compound  space group  case  theory  theoretical band gap E$_g$ [eV]  expt.
TeSe  P4/nmm, #129  -  r2SCAN+rVV10  0.0  Se0.5Te0.5 (alloy, P3121): optical gap 0.75 eV (approximate, nominal composition, optical absorption)
(SF$_3$)(BF$_4$)  P2$_1$3, #198  -  HSE06+D3  7.8  -
Cs$_3$AgZnGaSb$_3$  P2$_1$/m, #11  spin polarization neglected  HSE06+D3  1.0  -
OsTc$_7$N$_4$  P6$_3$/mmc, #194  -  r²SCAN  0.0  -
BiAsO$_4$  P2$_1$/c, #14  -  DD-r2SCANH with spin-orbit coupling  5.1  -
Cd$_3$SiP$_2$S$_2$  P-4m2, #115  -  TASK  1.2  -
Cs2Cd2Te3  I4/m  -  HSE06  2.1  -
RhBO3  R-3c  -  DD-r2SCANH with spin-orbit coupling  3.1  -
NaBiSnB$_{12}$C$_7$N$_{12}$H$_{16}$  P1, #1  -  HSE06  0.7  -
Zr$_3$SnO$_8$  P1, #1  -  HSE06  5.2  -
AlN  Pbam  -  HSE06  5.5  AlN (2H, P63mc): band gap 6.2 eV (300 K)
BeAl$_2$SiO$_6$  Pnma, #62  -  r²SCAN  6.8  -